Computed values

| Crystal | Symmetry | Functional | C11 [GPa] | C12 [GPa] | C13 [GPa] | C33 [GPa] | C44 [GPa] | C66 [GPa] |
|---|---|---|---|---|---|---|---|---|
| Cu₁₂ZnAl₃ | P4/mmm | DFT-r2SCAN | 170 | 138 | 142 | 169 | 96.8 | 93.5 |